Simulation summary

r²SCAN on HSE06 geometries run on zircon (ZrSiO4), complex of a N substitutional on O and an Y substitutional on Zr (N_O–Y_Zr), charge 0, spin 1, about Cs symmetry, nucleus: Si with 3 O at 1.58 to 1.60 Å and 1 N at 1.78 Å, 1.78 Å from the atom with the most spin (remark: the isotropic part lacks core polarization) finished: ²⁹Si Fermi contact term = 27.5 MHz, b(²⁹Si) (A∥ = a + 2b) = -0.14 MHz
HSE run on zincblende Si0.5Ge0.5, Hg substitutional on Si (Hg_Si), an ordered alloy, charge +1, spin 3/2, about Td symmetry, nucleus: Si with 4 Ge at 2.38 to 2.40 Å, 3.96 Å from the atom with the most spin, mean of 12 alike (remark: the ground state is unsure; probably depends on the cell's size; sensitive to the k-mesh; the isotropic part lacks core polarization) finished: ²⁹Si Fermi contact term = 0.61 MHz, b(²⁹Si) (A∥ = a + 2b) = -1.27 MHz
PBEsol on HSE06 geometries run on 4H-silicon carbide, complex of an O substitutional on C and a Ti substitutional on Si (O_C–Ti_Si), 4H polytype, charge +1, spin 1/2, on the hexagonal site of C and the quasi-cubic site of Si, about Cs symmetry, nucleus: Si with 4 C at 1.83 to 1.91 Å, 3.11 Å from the atom with the most spin, mean of 2 alike (remark: the isotropic part lacks core polarization) finished: ²⁹Si Fermi contact term = -34.2 MHz, b(²⁹Si) (A∥ = a + 2b) = -1.25 MHz
DD-PBE0 on HSE06 geometries run on Si (silicon), complex of a Te substitutional and a Zn substitutional (Te_Si–Zn_Si), charge +1, spin 1/2, about Cs symmetry, nucleus: Si with 4 Si at 2.36 to 2.37 Å, 2.36 Å from the atom with the most spin, mean of 2 alike (remark: probably depends on the cell's size; the isotropic part lacks core polarization) finished: ²⁹Si Fermi contact term = -2.75 MHz, b(²⁹Si) (A∥ = a + 2b) = -4.23 MHz
DD-PBE0 on HSE06 geometries run on h-BN (P63/mmc), Si on B's site next to interstitial H, at the measured lattice, charge +1, spin 1/2, about Cs symmetry, nucleus: Si with 3 N at 1.69 to 1.80 Å, part of the defect and with the most spin (remark: this charge is never the stable one; the isotropic part lacks core polarization) finished: ²⁹Si Fermi contact term = -995 MHz, b(²⁹Si) (A∥ = a + 2b) = -63.6 MHz
r²SCAN on HSE06 geometries run on zinc-blende GaP (F-43m), Si on Ga's site next to a vacancy of P, charge -1, spin 1/2, about C1 symmetry, nucleus: Si with 3 P at 2.32 to 2.36 Å, part of the defect, 3.49 Å from the atom with the most spin (remark: a lower, rearranged state exists; the isotropic part lacks core polarization) finished: ²⁹Si Fermi contact term = -121 MHz, b(²⁹Si) (A∥ = a + 2b) = -5.22 MHz
DD-PBE0 on HSE06 geometries run on polar orthorhombic hafnia (Pca21), complex of a Mg substitutional on Hf and a Si substitutional on Hf (Mg_Hf–Si_Hf), charge -1, spin 1/2, about C1 symmetry, nucleus: Si with 6 O at 1.75 to 1.89 Å, part of the defect, 1.75 Å from the atom with the most spin (remark: this charge is never the stable one; the electron may be partly the host's own; the isotropic part lacks core polarization) finished: ²⁹Si Fermi contact term = 33.4 MHz, b(²⁹Si) (A∥ = a + 2b) = -0.82 MHz
DD-PBE0 on HSE06 geometries run on α-quartz silicon dioxide, complex of an Al substitutional on Si and a Ga substitutional on Si (Al_Si–Ga_Si), charge -1, spin 1/2, about C1 symmetry, nucleus: Si with 4 O at 1.58 to 1.62 Å, 3.4 Å from the atom with the most spin (remark: the isotropic part lacks core polarization) finished: ²⁹Si Fermi contact term = 0.74 MHz, b(²⁹Si) (A∥ = a + 2b) = -0.38 MHz
r²SCAN on HSE06 geometries run on sinoite (disilicon dinitride oxide), complex of a N antisite on the O site and a N antisite on the O site (N_O–N_O), charge -1, spin 1/2, about Cs symmetry, nucleus: Si with 1 O at 1.62 Å and 3 N at 1.72 to 1.73 Å, 3.14 Å from the atom with the most spin, mean of 2 alike (remark: this charge is never the stable one; the isotropic part lacks core polarization) finished: ²⁹Si Fermi contact term = 1.48 MHz, b(²⁹Si) (A∥ = a + 2b) = -0.40 MHz
HSE run on hafnon (hafnium orthosilicate), Co substitutional on Hf (Co_Hf), charge -1, spin 2, about C2v symmetry, nucleus: Si with 4 O at 1.61 to 1.62 Å, 2.79 Å from the atom with the most spin (remark: the isotropic part lacks core polarization) finished: ²⁹Si Fermi contact term = 2.90 MHz, b(²⁹Si) (A∥ = a + 2b) = -0.57 MHz
r²SCAN on HSE06 geometries run on monoclinic zirconium dioxide (P21/c), complex of a Si substitutional on Zr and a vacant O site (Si_Zr–Va_O), charge +1, spin 1/2, on the O site with 3 Zr at a mean 2.09 Å, about C1 symmetry, nucleus: Si with 4 O at 1.66 to 1.70 Å, part of the defect, 3.36 Å from the atom with the most spin (remark: this charge is never the stable one; the isotropic part lacks core polarization) finished: ²⁹Si Fermi contact term = -5.41 MHz, b(²⁹Si) (A∥ = a + 2b) = -0.28 MHz
r²SCAN on HSE06 geometries run on β-silicon nitride, Pd substitutional on Si (Pd_Si), charge 0, spin 1, about C1 symmetry, nucleus: Si with 4 N at 1.68 to 1.74 Å, 3.07 Å from the atom with the most spin (remark: the ground state is unsure; the isotropic part lacks core polarization) finished: ²⁹Si Fermi contact term = 2.48 MHz, b(²⁹Si) (A∥ = a + 2b) = -0.53 MHz
DD-PBE0 on HSE06 geometries run on C (Fd-3m), Si on C's site next to interstitial C, charge +1, spin 1/2, about Cs symmetry, nucleus: Si with 4 C at 1.74 to 1.78 Å, part of the defect, 2.33 Å from the atom with the most spin (remark: the isotropic part lacks core polarization) finished: ²⁹Si Fermi contact term = -1.88 MHz, b(²⁹Si) (A∥ = a + 2b) = -1.24 MHz
DD-PBE0 on HSE06 geometries run on AlN (aluminum nitride), complex of a Ca substitutional on Al and a Si substitutional on Al (Ca_Al–Si_Al), charge +1, spin 1/2, about C1 symmetry, nucleus: Si with 4 N at 1.72 to 1.79 Å, part of the defect, 5.26 Å from the atom with the most spin (remark: the isotropic part lacks core polarization) finished: ²⁹Si Fermi contact term = -0.04 MHz, b(²⁹Si) (A∥ = a + 2b) = -0.11 MHz